At the ωB97X-D3(BJ) level, gaseous Pt(CO)2(NMe3)⁺ (doublet, cation of: dicarbonyl(trimethylamine)platinum) shows a stockholder (Hirshfeld) charge on Pt of 0.32 e, a Hirshfeld q_min(CO ligand) of 0.13 e, a maximum Hirshfeld partial charge among the CO ligands of 0.15 e, a sum of Hirshfeld atomic charges over the trimethylamine ligand of 0.40 e, a Hirshfeld atomic spin population of platinum of 0.69 and a minimum stockholder (Hirshfeld) spin population summed over C and O of one carbonyl ligand of 0.10.
According to ωB97X-D3(BJ), gaseous Pt(MeCp)Me2(NH2) (name: amidodimethyl(methylcyclopentadienyl)platinum) has a stockholder (Hirshfeld) charge on Pt of 0.52 e, a Hirshfeld charge on the MeCp ligand of -0.07 e, a Hirshfeld group charge of each methyl ligand of -0.13 e and a Hirshfeld fragment charge of the amide (NH2) ligand of -0.20 e.